First-principles data

formula	space group	functional	result
WNi₉In₂	P4/mmm	DFT (r2SCAN)	ρ × λ (worst axis) 69.4 ×10⁻¹⁶ Ω m²
Sc4NSe2S	P2/m	DFT (r2SCAN)	compression modulus 109 GPa
Ca₄InBi	P4/mmm	DFT (r2SCAN)	plasma frequency ωp 0.30 eV; rms Fermi velocity ⟨v_F²⟩^(1/2) 1.88 ×10⁵ m/s; minimum plasma energy ħω_p 0.28 eV; ωp,max 0.32 eV
Ca3Mg2Ni2As4	P-3m1	DFT (r2SCAN)	magnetic moment per atom 0.06 μB per atom
Sc₄CoRu₂In	R3̄m	DFT (r2SCAN)	mean Bader basin volume V_Bader of Sc 10.8 Å³; mean Bader basin volume V_Bader of Co 19.5 Å³; mean Bader basin volume V_Bader of Ru 26.5 Å³; mean Bader basin volume V_Bader of In 24.5 Å³
Ta₆PtAl	Pm3̄	DFT (r2SCAN)	unscreened intraband plasma energy 3.46 eV; lowest volume plasmon energy Ep 21.11 eV; Q_LSP (−ε′/ε″) at 633 nm 0.11; percentage of solar radiation absorbed by an opaque slab 37 %; VLT (10 nm film) 14 %; mean imaginary part of the interband dielectric function from 800 to 2500 nm 45
Na₆VF₈	Fm3̄m	r2SCAN+U	average Bader charge of Na 0.90 e; average Bader charge of V 1.57 e; average Bader charge of F -0.87 e
FeNi3Rh	Cmcm	DFT (r2SCAN)	formation energy per atom -0.01 eV per atom
Ca₈AsP₃Br₄	R3̄m	r2SCAN+rVV10	per-atom electron population of the occupied As(4s) states 1.8; DOS-weighted average of E − E_VBM over occupied As 4s states -9.02 eV; per-atom electron population of the occupied As(4p) states 5.0; DOS-weighted average of E − E_VBM over occupied As 4p states -0.78 eV; per-atom electron population of the occupied P(3p) states 5.0; DOS-weighted average of E − E_VBM over occupied P 3p states -0.90 eV
BiAlTe3	P21/m	r2SCAN+rVV10	per-atom electron population of the occupied Te(5p) states 4.4; DOS-weighted average of E − E_VBM over occupied Te 5p states -2.48 eV
Tb₃Al₂	P4₂/mnm	DFT (r2SCAN)	net non-4f magnetic moment 0.00 μB per formula unit
CsFeO₄	Pnma	r2SCAN+U	magnetic moment per atom 0.17 μB per atom
Sc₅HfPt₆	Immm	DFT (r2SCAN)	per-atom electron population of the occupied Sc(3d) states 1.8; centroid of the occupied Sc 3d PDOS (EF = 0) -3.07 eV; per-atom electron population of the occupied Hf(5d) states 3.0; centroid of the occupied Hf 5d PDOS (EF = 0) -3.68 eV; per-atom electron population of the occupied Pt(5d) states 9.0; centroid of the occupied Pt 5d PDOS (EF = 0) -3.91 eV
Y₃Ni₈Ag	R3m	DFT (r2SCAN)	mean atomic volume 14.5 Å³ per atom
Sr2Mo2N5	Pmm2	DFT (r2SCAN)	elastic constant C44 53.3 GPa; elastic constant C55 58.9 GPa; elastic constant C66 42.0 GPa
Mg₆Ir₅Cu	Cmmm	DFT (r2SCAN)	absorptive part of the interband relative permittivity at 0.5 eV 94; absorptive part of the interband relative permittivity at 0.75 eV 47; absorptive part of the interband relative permittivity at 1 eV 29; absorptive part of the interband relative permittivity at 1.25 eV 19; absorptive part of the interband relative permittivity at 1.5 eV 17; absorptive part of the interband relative permittivity at 2 eV 14